First-principles data

compound & symmetry & case & method & atomic volume [A^3/atom] \\
\hline
CsVN2 & No. 227 & -0.5% [110] uniaxial strain & HSE06 & 17.7 \\